First-principles data

Formula  Space group  System  Method  Remark  Result
S8O  Pca21  at 4 GPa  rev-vdW-DF2  doubtful  hole mass (harmonic mean over directions) 1.169 m_e
K2ZrTiO6  Cm, monoclinic  +1.6% [100] uniaxial strain  r2SCAN+rVV10  doubtful  hole mass (harmonic mean over directions) 4.641 m_e
In3AlO6  Cmc2_1, orthorhombic  same cell size and shape as Lu3AlO6  r2SCAN meta-GGA  doubtful  hole mass (harmonic mean over directions) 1.879 m_e
Mg2CdZnS4  Cm, monoclinic  ordered Cm structure  r2SCAN meta-GGA  -  hole mass (harmonic mean over directions) 0.548 m_e; energy relative to the R3m order -11.23 meV/atom
AgCa2GaS4  Pmn2_1, orthorhombic  -  DFT (PBEsol)  doubtful  hole mass (harmonic mean over directions) 3.756 m_e
AuTaBr6  R-3  -  GLLB-SC  doubtful  hole mass (harmonic mean over directions) 0.807 m_e
KLiSn4Cl10  I422, tetragonal  -  optB88-vdW  -  hole mass (harmonic mean over directions) 1.264 m_e
C10H8N2S2  P2_1/c, monoclinic  pressure: 4 GPa  r2SCAN+D3(BJ)-ATM  -  hole mass (harmonic mean over directions) 1.191 m_e